{"compound": "orthorhombic ZrO2 (zirconium oxide)", "space_group": "Pnma, #62", "system": "under 1.5 GPa", "method": "DFT (PBEsol)", "longest O–X distance (X = first-shell neighbor) [Å]": 2.119, "volumetric strain [%]": -1.220}
{"compound": "tetragonal Co-Pt-Pd-Ni compound Co4PtPd2Ni3", "space_group": "P4mm, #99", "method": "PBEsol+SOC", "D(E) averaged from about 0.2 eV below to about 0.2 eV above E_F [states/eV per atom]": 1.327, "largest single-site spin moment (m_max) [μB]": 1.818, "magnitude of the largest atomic orbital magnetic moment [μB]": 0.101}
{"compound": "rhombohedral sodium terbium selenide NaTbSe2", "space_group": "R-3m, #166", "system": "(11-20)-plane biaxial strain: +3%, cell clamped out of plane", "method": "DFT (PBEsol)", "⟨d_NN⟩ [Å]": 2.928, "shortest bond length from Se to its first coordination sphere [Å]": 2.876, "longest Se–X distance (X = first-shell neighbor) [Å]": 3.143}
{"compound": "monoclinic hafnium zirconium vanadium nitride HfZr2VN4", "space_group": "Cm, #8", "system": "under uniaxial strain of +1.5% in the [100] direction, other dimensions fixed", "method": "hybrid DFT (HSE06)", "magnetic moment [μB/atom]": 0.0}
{"compound": "monoclinic Ba-Cd compound Ba5Cd", "space_group": "C2/m, #12", "method": "DFT (r2SCAN)", "bulk modulus B_0 [GPa]": 10}
{"compound": "AgCu2AsSe4", "space_group": "I-42m", "method": "SevenNet-l3i5 (machine-learned potential)", "C44 [GPa]": 13.80, "Poisson's ratio (Voigt–Reuss–Hill average)": 0.394, "longitudinal wave speed c_L in a polycrystal [km s⁻¹]": 3.517, "aggregate shear-wave velocity V_S [km s⁻¹]": 1.474, "θ_D from elastic constants [K]": 173.1}
{"compound": "cubic Mn-Cu-Ga compound Mn2CuGa", "space_group": "F-43m, #216", "method": "DFT (PBEsol)", "D(E) averaged from about 0.2 eV below to about 0.2 eV above E_F [states/eV per atom]": 0.506, "average Fermi velocity [10⁵ m/s]": 2.333, "spin polarisation near the Fermi level [%]": -40.90, "largest single-site spin moment (m_max) [μB]": 2.747}
{"compound": "B2 cadmium monoxide", "system": "under 3 GPa", "experiment": "CdO (Fm-3m) at ambient pressure: optical gap 2.5 eV", "method": "vdW-DF-cx", "calculated band-gap energy [eV]": 0.0}
{"compound": "rhombohedral AgBiSe2 (silver bismuth diselenide)", "space_group": "R3m, #160", "experiment": "AgBiSe2 (P-3m1): formation enthalpy -94.1 kJ/mol, or -0.244 eV/atom (298 K, EMF)", "method": "DFT (PBEsol)", "ΔH_f [eV atom⁻¹]": -0.1}
{"compound": "PuAl3", "space_group": "R-3m", "system": "+3.6% uniaxial strain along [11-20]", "method": "DFT-LDA", "remark": "not the ground state", "D(E) averaged from about 0.4 eV below to about 0.4 eV above E_F [states/eV per atom]": 1.728, "spin polarisation near the Fermi level [%]": 72.13, "largest single-site spin moment (m_max) [μB]": 4.776}
{"compound": "tetragonal Sc-Pd-Ga compound Sc5PdGa4", "space_group": "P4/mmm, #123", "method": "PBEsol+DMFT", "long-time d-shell moment in the paramagnet (maximum over sites) [μB]": 0.022, "instantaneous d-shell moment (maximum over sites) [μB]": 0.771, "quasiparticle mass enhancement": 1.002}
{"compound": "Sc6ZrSnO2", "space_group": "Cm", "method": "DFT (r2SCAN)", "crystallographic density D_x [g/cc]": 4.554, "⟨d_NN⟩ [Å]": 2.312, "a [Å]": 10.38, "b-axis length [Å]": 6.312, "lattice parameter c [Å]": 5.698, "β (conventional cell) [°]": 90.06}
{"compound": "SrLaVO4", "space_group": "Cmmm", "method": "DFT (r2SCAN)", "magnetic moment [μB/atom]": 0.3}
{"compound": "orthorhombic Ca-Mg-Cu compound Ca2MgCu2", "space_group": "Immm, #71", "method": "DFT (PBEsol)", "bulk modulus B_0 [GPa]": 43}
{"compound": "Co3Cu", "space_group": "P63/mmc", "method": "PET-OMat-S (machine-learned potential)", "bulk modulus B_0 [GPa]": 191}
{"compound": "MgSc4Al5", "space_group": "P4/mmm", "method": "DFT (r2SCAN)", "a [Å]": 3.190, "lattice parameter c [Å]": 18.79, "crystallographic density D_x [g/cc]": 2.944, "⟨d_NN⟩ [Å]": 2.928, "shortest bond length from Mg to its first coordination sphere [Å]": 2.882, "longest Mg–X distance (X = first-shell neighbor) [Å]": 3.190}
{"compound": "Ruddlesden-Popper dibarium stannate", "system": "-1% uniaxial strain parallel to [110]", "method": "DFT (r2SCAN)", "remark": "doubtful", "hole effective mass m_h* harmonically averaged over directions [m_e]": 1.823}
{"compound": "tetragonal barium lanthanum sulfide BaLa5S8", "space_group": "I-4, #82", "method": "hybrid DFT (HSE06)", "C33 [GPa]": 115.3, "C44 [GPa]": 32.59, "Poisson's ratio (Voigt–Reuss–Hill average)": 0.349, "longitudinal wave speed c_L in a polycrystal [km s⁻¹]": 4.438, "aggregate shear-wave velocity V_S [km s⁻¹]": 2.137, "θ_D from elastic constants [K]": 246.4}
{"compound": "trigonal As2 Mg2 O8 Sr1", "space_group": "P-3, #147", "method": "DFT (PBEsol)", "conduction-band effective mass [m_e]": 0.47}
{"compound": "trigonal tungsten germanide W2Ge", "space_group": "P-31m, #162", "method": "LAK", "D(E) averaged from about 0.2 eV below to about 0.2 eV above E_F [states/eV per atom]": 0.428}
{"compound": "trigonal scandium silver selenide ScAgSe2", "space_group": "P-3m1, #164", "system": "under biaxial strain of +0.75% in the (10-10) plane", "method": "AM05", "cell volume per atom [Å^3/atom]": 21}
{"compound": "orthorhombic Ta-Nb-Ru-Co compound Ta3NbRu3Co", "space_group": "Amm2, #38", "system": "[100]–[001] shear strain: +4.5%", "method": "DFT (r2SCAN)", "remark": "doubtful: the average over energy may be far from the value at the Fermi level itself, and can even change the other way", "D(E) averaged from about 0.2 eV below to about 0.2 eV above E_F [states/eV per atom]": 0.797}
{"compound": "V2MoGe6", "space_group": "C222", "method": "DFT-LDA", "calculated band-gap energy [eV]": 0.0}
{"compound": "Ag3PSe4", "space_group": "P-43m", "method": "SG4", "ΔH_f [eV atom⁻¹]": 0.0}
{"compound": "Hf4NbVSe6Te6", "space_group": "P1", "method": "rVV10", "cell volume per atom [Å^3/atom]": 28}
{"compound": "orthorhombic Br2 Cl1 Ti1", "space_group": "Amm2, #38", "method": "HSE06+D3", "crystallographic density D_x [g/cc]": 3.554, "⟨d_NN⟩ [Å]": 2.465, "a [Å]": 5.879, "b-axis length [Å]": 11.44, "lattice parameter c [Å]": 6.755, "mean distance between the titanium site and the 8 closest atoms [Å]": 2.609}
{"compound": "monoclinic magnesium silver manganese oxide MgAg2MnO4", "space_group": "P2/m, #10", "method": "hybrid DFT (HSE06)", "shortest bond length from Ag to its first coordination sphere [Å]": 2.078, "longest Ag–X distance (X = first-shell neighbor) [Å]": 2.087}
{"compound": "monoclinic Ag4 C1 S6 Si1", "space_group": "Pm, #6", "method": "DFT (r2SCAN)", "cell volume per atom [Å^3/atom]": 20}
{"compound": "trigonal sodium silver ruthenium chloride NaAgRuCl6", "space_group": "P312, #149", "method": "PBEsol+DMFT", "long-time d-shell moment in the paramagnet (maximum over sites) [μB]": 1.740, "instantaneous d-shell moment (maximum over sites) [μB]": 2.117}
{"compound": "triclinic C20H14N2O8", "space_group": "P-1, #2", "system": "under 8 GPa", "method": "optPBE-vdW", "calculated direct band gap [eV]": 1.412}
{"compound": "tetragonal manganese cobalt cadmium silicide MnCoCdSi", "space_group": "P4mm, #99", "system": "under biaxial strain of +1.2% in the (100) plane", "method": "PET-OMat-S (machine-learned potential)", "strain energy per atom [meV per atom]": 2.693, "average in-plane normal stress (+ tensile, − compressive) [GPa]": 2.610}
{"compound": "trigonal lanthanum lutetium scandium oxide La3LuSc2O9", "space_group": "P3m1, #156", "method": "hybrid DFT (HSE06)", "ΔH_f [eV atom⁻¹]": -3.5}